{"compound": "homogeneous gas-phase protolytic reaction between SiH2I2 and CH3CH(CH3)OH producing SiH2IOCH(CH3)2 and HI", "method": "ωB97X-D3(BJ)", "entropy of activation at 298 K with respect to the free reactants (singlet channel, 1 bar standard state) [J/(mol K)]": -186.5, "ZPE(TS) − ΣZPE(isolated reactants) for the singlet path [kJ mol⁻¹]": 4.0}
{"compound": "the gas-phase ligand exchange Pt(CH3)3Cp + Al(CH3)3 → Pt(CH3)4 + Al(CH3)2Cp", "method": "ωB97X-D3(BJ)", "entropy of activation at 298 K with respect to the free reactants (singlet channel, 1 bar standard state) [J/(mol K)]": -211.8, "ZPE(TS) − ΣZPE(isolated reactants) for the singlet path [kJ mol⁻¹]": 8.6}
{"compound": "gas-phase protolysis Rh(C2H4)2Cp + CH3C(O)OH → Rh(CH3C(O)O)(C2H4)2 + CpH", "method": "ωB97X-D3(BJ)", "entropy of activation at 298 K with respect to the free reactants (singlet channel, 1 bar standard state) [J/(mol K)]": -188.3, "ZPE(TS) − ΣZPE(isolated reactants) for the singlet path [kJ mol⁻¹]": -10.9}
{"compound": "the gas-phase protolysis Hf(N(CH3)2)4 + (CH3)3CNH2 → Hf((CH3)3CNH)(N(CH3)2)3 + HN(CH3)2", "method": "ωB97X-D3(BJ)", "entropy of activation at 298 K with respect to the free reactants (singlet channel, 1 bar standard state) [J/(mol K)]": -206.2, "ZPE(TS) − ΣZPE(isolated reactants) for the singlet path [kJ mol⁻¹]": -2.5}
{"compound": "homogeneous gas-phase protolytic reaction between Sn(CH3)2(OH)2 and H2O producing Sn(CH3)(OH)3 and CH4", "method": "ωB97X-D3(BJ)", "entropy of activation at 298 K with respect to the free reactants (singlet channel, 1 bar standard state) [J/(mol K)]": -163.5, "ZPE(TS) − ΣZPE(isolated reactants) for the singlet path [kJ mol⁻¹]": -1.0}
{"compound": "the gas-phase protolysis Ni(EtCp)2 + N2H4 → Ni(NH2NH)(EtCp) + EtCpH", "system": "EtCpH: 1-ethylcyclopentadiene", "method": "ωB97X-D3(BJ)", "entropy of activation at 298 K with respect to the free reactants (singlet channel, 1 bar standard state) [J/(mol K)]": -189.3, "ZPE(TS) − ΣZPE(isolated reactants) for the singlet path [kJ mol⁻¹]": -5.8}
{"compound": "gas-phase silylation ScCp2Cl + Si2H6 → Sc(SiH3)Cp2 + SiH3Cl", "method": "ωB97X-D3(BJ)", "entropy of activation at 298 K with respect to the free reactants (singlet channel, 1 bar standard state) [J/(mol K)]": -202.1, "ZPE(TS) − ΣZPE(isolated reactants) for the singlet path [kJ mol⁻¹]": 8.6}
{"compound": "gas-phase protolysis Ti(CH3CH(CH3)O)4 + HCl → Ti(CH3CH(CH3)O)3Cl + CH3CH(CH3)OH", "method": "ωB97X-D3(BJ)", "entropy of activation at 298 K with respect to the free reactants (singlet channel, 1 bar standard state) [J/(mol K)]": -154.6, "ZPE(TS) − ΣZPE(isolated reactants) for the singlet path [kJ mol⁻¹]": 3.8}
{"compound": "gas-phase insertion WH2Cp2 + GeH2 → WH(GeH3)Cp2", "method": "ωB97X-D3(BJ)", "entropy of activation at 298 K with respect to the free reactants (singlet channel, 1 bar standard state) [J/(mol K)]": -164.4, "ZPE(TS) − ΣZPE(isolated reactants) for the singlet path [kJ mol⁻¹]": 9.0}
{"compound": "homogeneous gas-phase protolytic reaction between WF6 and PH3 producing W(PH2)F5 and HF", "method": "ωB97X-D3(BJ)", "entropy of activation at 298 K with respect to the free reactants (singlet channel, 1 bar standard state) [J/(mol K)]": -140.5, "ZPE(TS) − ΣZPE(isolated reactants) for the singlet path [kJ mol⁻¹]": 2.1}
{"compound": "gas-phase protolysis Ni(EtCp)2 + HCOOH → Ni(EtCp)(HCOO) + EtCpH", "system": "EtCpH: 1-ethylcyclopentadiene", "method": "ωB97X-D3(BJ)", "entropy of activation at 298 K and 1 bar relative to the separated reactants on the triplet path [J/(mol K)]": -172.9, "zero-point component of ΔH‡ for the S = 1 pathway vs. separated reactants [kJ mol⁻¹]": -11.5}
{"compound": "gas-phase protolysis Pt(CH3)3Cp + CH3SH → Pt(CH3S)(CH3)2Cp + CH4", "method": "ωB97X-D3(BJ)", "entropy of activation at 298 K with respect to the free reactants (singlet channel, 1 bar standard state) [J/(mol K)]": -175.8, "ZPE(TS) − ΣZPE(isolated reactants) for the singlet path [kJ mol⁻¹]": -4.9}